DFT results

Within DFT (r2SCAN), Pt diffusing interstitially in V2AlC (vanadium aluminum carbide) (No. 194) is found to have a transition-state platinum magnetic moment of 0 μ_B, a saddle-point relaxation volume of 19.0 Å^3, a d_min(Pt-Al) at the TS of 2.24 angstrom and a d_min(Pt-V) at the TS of 2.48 angstrom.